Simulation summary

1. Cs2ReF7 in C2/c: r2SCAN shifted to the HSE06 gap onset of direct absorption at 1 per μm 6.98 eV, computed onset above band gap 3.37 eV, onset of direct absorption at 10 per μm 7.32 eV, direct absorption at 589 nm 0.00 per μm, efficiency of an ideal solar cell 0.5 μm thick by direct absorption 0.0 %
2. Na2SnSiO4(CO3) in P21/m: r2SCAN shifted to the HSE06 gap onset of direct absorption at 1 per μm 6.17 eV, computed onset above band gap 0.94 eV, onset of direct absorption at 10 per μm 6.82 eV, direct absorption at 589 nm 0.00 per μm, efficiency of an ideal solar cell 0.5 μm thick by direct absorption 0.0 %